First-principles data

We ran DFT-r2SCAN on rhombohedral Li3ScSe3 in R-3, #148 and found that its m_e* (DOS) is 6.9 m_0, its effective DOS N_c (T = 300 K) is 4.5e+20 cm^-3, its CB1–CB2 separation is 0.01 eV, its m_h is 0.58 m_0, its effective hole mass for density of states calculations is 0.83 m_0 and its 300 K effective density of valence-band states N_V is 1.9e+19 cm^-3.
We ran r2SCAN+rVV10 on monoclinic As3La6Se2Te in C2/m, #12 and found that its electric field gradient V_zz at Te is -1.55 ×10²¹ V/m², its η_Q(Te) is 0.79, its electric field gradient V_zz at Se is 0.55 ×10²¹ V/m² and its η_Q(Se) is 0.90.
We ran DFT-r2SCAN on VWPd4 in P4/mmm and found that its net magnetization is 0.00 Bohr magnetons per atom.
We ran r2SCAN+rVV10 shifted to the HSE06 gap on K2CeDySe4 in P2/m and found that its refractive index along c* at a wavelength of 589 nm is 2.08, its real part of the refractive index for E ∥ b at 589 nm is 2.21 and its index of refraction along a at a wavelength of 589 nm is 2.21.